Simulation summary

## ErOs2 [P6_3/mmc, no. 194]
r2SCAN results
plasma frequency: 4.03 eV
root-mean-square Fermi velocity: 3.22 ×10⁵ m/s
ρ0λ product: 10.4 ×10⁻¹⁶ Ω m²
smallest principal plasma frequency: 3.53 eV
largest principal plasma frequency: 4.87 eV
ρλ along the most favorable axis: 7.18 ×10⁻¹⁶ Ω m²